DFT results

crystal & space group & theory & result \\
\hline
ordered GaSb$_{0.5}$P$_{0.5}$ & I$\bar{4}$2d, no. 122 & AMSET without the carriers' screening of phonons (r2SCAN's bands fitted to HSE06's, with spin-orbit coupling) & fraction of hole scattering due to polar phonons in the pure crystal at 600 K 84 %; ratio of the maximum p-type power factor along the best axis to the worst-axis power factor at the same carrier concentration (AMSET, 600 K) 1.0; maximum p-type power factor along the best axis at 600 K from AMSET 40.6 μW/(cm K²); σ (p = 10¹⁹ cm⁻³, 600 K, AMSET) 142 S/cm; hole mobility at p = 10¹⁹ cm⁻³ and 600 K (AMSET) 89 cm2/V·s \\
C36 Laves phase MgNi$_{2}$ & - & r2SCAN+rVV10 & E$_{p}$,mid/E$_{p}$,max of the three principal plasma energies 1; integrated solar absorptance A$_{sol}$ of an optically flat surface 33 %; visible light transmittance of a film 10 nm thick 27 %; plasmonic FOM (−Re ε/Im ε) at 633 nm 0.60; R(633 nm) 66 %; reflectance difference between polarizations at 633 nm 0 points \\
LuZrGe$_{4}$ (113) & Amm2, no. 38 & r2SCAN & surface energy γ 1.25 J/m2 \\
Cu$_{2}$SiS$_{3}$ & Cmc2$_{1}$, no. 36 & HSE06, on the structure from r2SCAN & optical dielectric constant ε$_{∞}$ calculated with HSE06 6.65 \\